Calculated properties

ScOBr in #59, T = 300 K
functional: r2SCAN+rVV10
median free path (heat carriers): 7.9 nm
median speed (heat carriers): 3.1 km/s
median lifetime (heat carriers): 2.9 ps

Al2Fe in #70, T = 600 K
functional: r2SCAN meta-GGA
median free path (heat carriers): 8.1 nm
median speed (heat carriers): 3.6 km/s
median lifetime (heat carriers): 2.1 ps